{"compound": "the reaction CHC(O)CH2O* → CHC(O)CHO* + H* on Cu(111)", "method": "harmonic transition-state theory on rev-vdW-DF2", "remark": "this method missed its lab check on barriers", "log₁₀ of the forward rate constant kf (s⁻¹) at 200 °C": 3.3, "log₁₀ of the forward rate constant kf (s⁻¹) at 300 °C": 5.1, "log₁₀ of the forward rate constant kf (s⁻¹) at 400 °C": 6.3, "log₁₀(k_−1/s⁻¹), reverse step, per site with θ = 1 for each reacting adsorbate, T = 300 °C": 4.7}